Simulation summary

Task: estimate the r2SCAN meta-GGA result for an O atom (bonded to 3 Ga; 3.22 Å from the defect) at an O vacancy holding one H (charge -1; as H on metal; the missing O was bonded to 1 Ga and 2 Zn; nearest metals Zn at 1.8 Å, Zn at 2.5 Å, Ga at 2.7 Å, Zn at 3.4 Å and Ga at 3.8 Å) in low-density amorphous structure of InGaZnO4 at 5.53 grams per cubic centimetre (remark: not checked against measurements; a learned potential made the glass; metals trap two of the electrons, and in HSE06 such forms are almost never as stable as charge +1; without the cell's charged background, about 0.2 eV higher per unit of positive charge; with the core hole its sign may differ).
Answer: initial-state O 1s binding-energy shift (relative to its element's mean in the defect-free film) -0.29 eV and initial-state O 1s binding-energy shift (relative to the same atom without the defect) -0.14 eV